Calculated properties

r²SCAN+rVV10 gives KPbYCl6 [P-31c, trigonal] a m*_DOS (electrons) of 2.8 m_0, a conduction-band effective DOS at 300 K of 1.2e+20 cm⁻³, a gap to the next-higher conduction band of 0.00 eV, a valence-band hole effective mass of 13 m_0, a m*_DOS,h of 16 m_0 and a valence band effective density of states Nv at 300 K of 1.7e+21 cm⁻³.

r²SCAN+rVV10 predicts that Ac2NBr3 [Ibam, orthorhombic] has a m*_DOS (electrons) of 0.83 m_0, a conduction-band effective DOS at 300 K of 1.9e+19 cm⁻³, a gap to the next-higher conduction band of 0.16 eV, a valence-band hole effective mass of 2.0 m_0, a m*_DOS,h of 1.9 m_0 and a valence band effective density of states Nv at 300 K of 6.8e+19 cm⁻³.